elementary step CH3CH(CH3)NCCH3* + * → CH3C(CH3)NCCH3* + H* on CoSi2(111) with Si termination; RPBE//rev-vdW-DF2 (remark: not checked against measurements); ΔrE for separately adsorbed species: 0.69 eV
gaseous SiFClI2, name: chlorofluorodiiodosilane; CCSD(T)//ωB97X-D3(BJ) (remark: not checked against measurements); vertical first electron affinity: 0.03 eV; EA (adiabatic): 1.38 eV; vertical electron detachment energy of the anion: 2.61 eV
2,2,6,6-tetramethyl-3,5-heptanedione (enol) adsorbed on dried amorphous SiO2, with strained, exposed Si and 1.4 free OH per nm², coverage 0.34 per nm², intact; r²SCAN+rVV10 (remark: this method missed its lab check; one small patch, and a learned potential made the glass; the surface is metastable, as it has a lower form); adsorption energy, defined as E(adsorbate/surface) − E(surface) − E(free adsorbate): -1.94 eV
polar orthorhombic (Pca21) ZrO2 with Si on 6.25% of the cation sites, with the dopants filling adjacent cation planes in turn, normal to the polar phase's b axis, stress-free, Zr30Si2O64 cell, uniform polarization reversal with oxygen crossing the cation planes, through Pbcm; DFT-PBEsol (remark: the same calculation in r2SCAN+rVV10 missed its lab check; real films switch at far lower fields); intrinsic coercive field from the maximum slope of the switching path, forward: 21.4 MV/cm; backward intrinsic coercive field (maximum-slope estimate from the switching path): 21.5 MV/cm